{"compound": "splitting of COOH* into CO* + OH* on the mixed cobalt/silicon-terminated CoSi2(110) surface", "method": "RPBE//rev-vdW-DF2", "remark": "the saddle is mainly another motion than the bond's breaking", "activation energy (Ea) relative to the adsorbed reactant state [eV]": 0.73}
{"compound": "gas-phase reaction ZnCl(OEt) → ZnCl + OEt", "method": "CCSD(T)//PBE0-D3(BJ)", "remark": "not checked against measurements", "BDE at 298 K [kJ mol⁻¹]": 365.0}
{"compound": "the aqueous oxidation of the Ge-Ge bond of GeF3-GeH3 (a cluster model of germanium) by HO2⁻", "system": "3 further explicit waters, etchant at 1 mol/L, multistep oxidation", "method": "ωB97M-V/SMD//B3LYP-D4", "remark": "this method missed its lab check", "ΔE_elec of the reactant complex vs. separated reactants [kJ mol⁻¹]": -24.6, "Eel(INT1, adduct) − Eel(separated reactants) [kJ mol⁻¹]": -108.7, "electronic energy at the second saddle point (forming Ge···O bond) with the separated reactants taken as zero [kJ mol⁻¹]": -90.6, "electronic energy of the second intermediate (adduct) relative to the isolated reactants [kJ mol⁻¹]": -98.3, "electronic energy of the third transition state relative to the separated reactants (Ge-O breaks and 2 H transfers) [kJ/mol]": -52.3, "electronic energy change from the isolated reactants to intermediate 3 (adduct) [kJ mol⁻¹]": -123.5}
{"compound": "F solute at the Σ5 (310)[001] STGB in bcc W", "system": "interstitial impurity, 3.15 impurity atoms per nm²", "method": "DFT-r2SCAN", "minimum F-W distance [Å]": 2.12, "Bader charge on the fluorine solute [e]": -0.83, "GB expansion along the plane normal, referenced to the clean GB [Å]": 0.12}
{"compound": "Er-doped polar orthorhombic ZrO2 (Pca2₁) with Er on 6.25% of cation sites and charge-compensating vacancies on 1.56% of O sites", "system": "(001) film, -2% epitaxial strain, one Zr30Er2O63 SQS supercell", "method": "r2SCAN+rVV10", "remark": "not checked against measurements", "direction-averaged clamped-strain static permittivity": 23.9, "through-thickness static dielectric constant at fixed strain": 27.9, "mean electronic dielectric constant": 4.99, "static dielectric tensor component ε11 at fixed strain, with 1 along the long axis a": 19.8, "κ along b (static, fixed strain)": 23.9, "εcc(0) at fixed strain, c being the polar axis": 27.9}
{"compound": "amorphous oxide of In and Ga in the atomic ratio 1:1", "system": "metal atom (of those within 4 Å) whose 1s level changes most at interstitial H (charge +1)", "method": "DFT-r2SCAN", "remark": "such values missed their lab check, which had only other elements; a learned potential made the glass; some sites include a lasting rearrangement of the glass", "average magnitude of C_Q = e²qQ/h for ¹¹⁵In over 10 sites where the species is In [MHz]": 258, "lower end of the range of ¹¹⁵In C_Q magnitudes at 10 indium sites [MHz]": 154, "¹¹⁵In C_Q magnitude (max. of 10 In sites) [MHz]": 342, "1σ scatter of absolute ¹¹⁵In C_Q values over 10 sites occupied by In [MHz]": 59}
{"compound": "the gas-phase dissociation SH(OEt) → SH + OEt", "method": "PBE0-D3(BJ)//ωB97X-D3(BJ)", "remark": "not checked against measurements; a structure keeps a stray imaginary mode", "bond dissociation energy at 0 K [eV]": 2.39}
{"compound": "pseudomorphic Rh on Ag(111)", "system": "2 monolayers", "method": "r2SCAN+rVV10", "Φ [eV]": 4.79, "minimum first-layer–substrate Ag distance [Å]": 2.83, "net Bader charge per atom of the first layer [e]": 0.00, "magnitude of the topmost atomic layer's Hirshfeld magnetic moment per atom (spin only) [Bohr magnetons]": 1.48, "top-layer εd relative to EF [eV]": -1.69}
{"compound": "bare Al(111) following sulfur adsorption, 3.6 × 10¹⁴ cm⁻² S added", "system": "removal of one surface atom as Al(g), periodic surface cell, 0.83 nm² in area", "method": "r2SCAN+rVV10", "remark": "not checked against measurements; an upper bound", "lowest removal energy found among the sites, with any ligands supplied by the surface [eV]": 4.58}
{"compound": "elementary step COH* → OH* + C* on RhAl(110) with mixed Al/Rh termination", "method": "rev-vdW-DF2", "d(C–O) at the transition state for the bond being cleaved [Å]": 1.92, "abs(ν_imag) at the TS, rigid slab [cm-1]": 257, "Q_ads^TS (Bader, net) [e]": -1.03, "zero-point energy correction to the forward activation energy [eV]": -0.06}
{"compound": "amorphous Si3N4 with 4.3 NH2 and 4.3 NH per nm²", "system": "tricarbonyl(cycloheptatriene)molybdenum adsorbed, 1.16 nm² cell", "method": "HSE06-D3(BJ)//r2SCAN+rVV10", "remark": "not checked against measurements; one patch of a glass that a learned potential made; the slab has a lower form", "molecular adsorption energy, E(surface + molecule) − E(surface) − E(molecule) [eV]": -1.03}
{"compound": "an isolated pair of neutral Mg and Co atoms", "system": "lowest electronic state found, head-on collision, by centre-of-mass energy", "method": "scalar-relativistic CCSD(T)", "remark": "not checked against measurements; less sure, as one determinant describes the pair poorly", "apsis of the collision at 10 eV [Å]": 1.404, "apsis of the collision at 30 eV [Å]": 1.124}
{"compound": "amorphous InGaZnO4 of low density (5.53 g/cm³)", "system": "O atom (bonded to 2 Ga and 1 Zn at 1.83 to 1.86 Å), defect-free, quenched sample 8", "method": "r2SCAN with semicore states", "remark": "such values missed their lab check; a learned potential made the glass", "C_Q(¹⁷O) [MHz]": 4.87}
{"compound": "clean adatom-covered Ge(111)-(2×2) surface", "system": "neutral Si atom on Ge's site, slab model with a 1.66 nm² lateral cell", "method": "r2SCAN+rVV10", "remark": "this method missed its lab check", "segregation energy from the sixth atomic layer to an adatom's place (negative if favourable) [eV]": 0.37, "segregation energy from the sixth atomic layer to the top atomic layer (a site that bears an adatom) (negative if favourable) [eV]": 0.16, "segregation energy from the sixth atomic layer to the top atomic layer (a threefold site) (negative if favourable) [eV]": 0.36, "segregation energy from the 6th to the 2nd atomic layer, negative if favorable [eV]": -0.03, "segregation energy from the sixth atomic layer to the third atomic layer, negative if favourable [eV]": -0.01}
{"compound": "a-HfO2 (6.7 OH/nm²)", "system": "reaction O-H* + HfCp(NMe2)3 → O-Hf(C5H5)(NMe2)2* + HNMe2 (HfCp(NMe2)3 = (cyclopentadienyl)tris(dimethylamido)hafnium) at a full inhibitor layer of benzenethiol (bound by PhSH + OH* → C6H5S* + H2O; 4.2 per nm²), in-plane cell area 1.19 nm², pressure of the gas 10 Pa", "method": "transition-state theory on ωB97M-V//r2SCAN+rVV10", "remark": "not checked against measurements; a higher saddle may lie on the way; a surface atom is drawn up, over an unknown barrier; an unconfirmed saddle; one patch of a glass that a learned potential made; the separated products may be too high; with estimated vibrations", "log10 of net reaction events per site per second at 150 °C, disregarding competing reactions": -32.3, "log10 of net reaction events per site per second at 250 °C, disregarding competing reactions": -27.5, "log10 of net reaction events per site per second at 350 °C, disregarding competing reactions": -24.2}
{"compound": "electron-induced heterolytic cleavage ScFCl2 → ScFCl⁺ + Cl⁻ in the gas phase", "method": "ωB97M-V//ωB97X-D3(BJ)", "remark": "not checked against measurements", "thermochemical threshold at 0 K [eV]": 8.68}